DFT results

## trirutile magnesium bismuthate (110), terminated by 3 O, with Bi$_{4}$Mg$_{2}$O$_{6}$ beneath, from the bulk band edges
DFT-r2SCAN results
ionization energy: 7.91 eV

## GaN (gallium mononitride), vacancy–beryllium defect pair (VN–BeGa)
DFT-HSE06 results
total spin moment for q = +2: 0 Bohr magnetons
total spin moment for q = 0: 0 Bohr magnetons